compound; space group; theory; result
LaCuAl6; No. 123; r²SCAN; "states at the Fermi level per eV per atom of its element (La 5d) 0.30; states at the Fermi level per eV per atom of its element (La 4f) 0.14; states at the Fermi level per eV per atom of its element (Cu 3d) 0.057; states at the Fermi level per eV per atom of its element (Al 3p) 0.16"
Ca3Zn8Sn3; No. 71; r²SCAN; "states at the Fermi level per eV per atom of its element (Ca 3d) 0.49; states at the Fermi level per eV per atom of its element (Zn 3d) 0.007; states at the Fermi level per eV per atom of its element (Sn 5s) 0.047; states at the Fermi level per eV per atom of its element (Sn 5p) 0.34"
Sr3Mn2AlO9; No. 164; r2SCAN+U; "states at the Fermi level per eV per atom of its element (Sr 4d) 0.026; states at the Fermi level per eV per atom of its element (Mn 3d) 0.013; states at the Fermi level per eV per atom of its element (Al 3p) 0.004; states at the Fermi level per eV per atom of its element (O 2p) 0.46"
Cu3Bi; P-3m1; r2SCAN+rVV10; "states at the Fermi level per eV per atom of its element (Cu 3d) 0.13; states at the Fermi level per eV per atom of its element (Bi 6s) 0.020; states at the Fermi level per eV per atom of its element (Bi 6p) 0.78"